monoclinic ordered ThSb₀.₅As₀.₂₅P₀.₂₅ (space group P2/m, #10)
functional: r²SCAN+rVV10
volume: 28.9 Å³ per atom

tetragonal CuTi₆Zn (space group P4/mmm, #123)
functional: r²SCAN
mean Bader charge (Ti): 0.58 e
mean Bader charge (Cu): -1.82 e
mean Bader charge (Zn): -1.63 e

hexagonal CaO₃Pd (space group P6₃22, #182)
functional: r²SCAN
quadrupole coupling size (O): 8.67 MHz
highest NQR line (O): 2.60 MHz

tetragonal AlLaO₄Sr (space group I4mm, #107)
functional: r²SCAN
electron effective mass: 0.70 electron masses

cubic InMgNiPd (space group F4̄3m, #216)
functional: r²SCAN
states at the Fermi level: 0.47 per eV per atom

Ti5Mn4 (space group P-3m1)
functional: r²SCAN
reflectance (450 nm): 47 %
reflectance (550 nm): 45 %
reflectance (633 nm): 47 %
reflectance (650 nm): 47 %

monoclinic AsS₂Sn₆Te₃ (space group C2/m, #12)
functional: r²SCAN+rVV10
quadrupole coupling size (S): 3.37 MHz
highest NQR line (S): 1.70 MHz

cubic CrMo₂V (space group F4̄3m, #216)
functional: r²SCAN
magnetisation: 0.11 T
spin polarisation at Fermi level: -16 %

Li2LaAlH8 (space group P-1)
functional: r²SCAN shifted to the HSE06 gap
refractive index at long wavelengths: 2.14
electronic permittivity: 4.56
refractive index at 589 nm: 2.25
birefringence at long wavelengths: 0.123
birefringence at 589 nm: 0.151
Abbe number: 13

rhombohedral Al₄Ge₂PdY (space group R3̄m, #166)
functional: r²SCAN
elastic constant (C11): 175 GPa
elastic constant (C12): 61.5 GPa
elastic constant (C13): 46.7 GPa
elastic constant (C33): 167 GPa
elastic constant (C44): 53.2 GPa
elastic constant (C14): 11.7 GPa

rhombohedral BaCs₂O₁₂Os₃ (space group R3̄m, #166)
functional: r²SCAN
interband ε2 (0.5 eV): 3.3
interband ε2 (0.75 eV): 1.8
interband ε2 (1 eV): 7.0
interband ε2 (1.25 eV): 2.2
interband ε2 (1.5 eV): 1.4
interband ε2 (2 eV): 0.16

orthorhombic BiGaLaSb (space group C222₁, #20)
functional: r²SCAN+rVV10
volume: 28.6 Å³ per atom

orthorhombic C₃H₇MnNO₆ (space group Pna2₁, #33)
functional: r²SCAN+U+rVV10
mean spins with what they induce (Mn): 5 μB

orthorhombic AsNbO₅ (space group Pnma, #62)
functional: r²SCAN shifted to the HSE06 gap
onset of direct absorption at 1 per μm: 3.99 eV
calculated onset above band gap: 0.03 eV
onset of direct absorption at 10 per μm: 4.85 eV
direct absorption at 589 nm: 0.00 per μm
efficiency of an ideal solar cell 0.5 μm thick by direct absorption: 0.0 %

double perovskite CuIrLa₂O₆ (space group P1̄, #2)
functional: r²SCAN
magnetisation: 0.19 T
spin polarisation at Fermi level: -100 %

monoclinic Ag₂Ba₃Pd₄ (space group C2/m, #12)
functional: r²SCAN
remark: metallic, and in good metals electrons carry most of the heat
bulk over shear modulus: 3.05
longitudinal sound speed: 3.20 km/s
transverse sound speed: 1.53 km/s
mean sound speed: 1.72 km/s
Debye temperature: 173 K
minimum lattice thermal conductivity: 0.40 W/(m K)